[r²SCAN] tetragonal AuGa3Ni4 (space group P4/mmm, No. 123), 197Au Mössbauer spectroscopy: Mössbauer quadrupole splitting of gold = -1.01 mm/s, gold electric field gradient (V_zz) = -9.57 ×10²¹ V/m², η of the EFG at Au = 0.00
[r2SCAN with HSE06 band edges] BaTa2O6 (space group P-31m), Ti on Ta's site, in the growth that favours it most: formation energy (E_F = E_g/2) = -0.03 eV
[r2SCAN shifted to the HSE06 gap] triclinic B7Bi3O12 (space group P-1, No. 2): direct-transition absorption coefficient α(589 nm) = 9.1 per μm
[r2SCAN+rVV10 and r2SCAN] Cs2CuNbSe4 (space group Fddd): e⁻ polaron eff. mass = 7.8 m0